{"formula": "W₆AlGa₂C₃", "sg": "Cm, #8", "xc": "optB86b-vdW", "remark": "doubtful: it includes the strain energy of another functional's geometry", "ΔH_mix relative to W₂GaC (R3m) and W₂AlC (R3m) [meV atom⁻¹]": 2.732}